B3-type ZnS with Mg at 4.17% cation-site occupancy, stress-free, one quasi-random Zn46Mg2S48 cell
functional: HSE06 on r²SCAN+rVV10 geometries
remark: this method missed its lab check
calculated band gap E$_{g}$ (counting any defect levels): 3.47 eV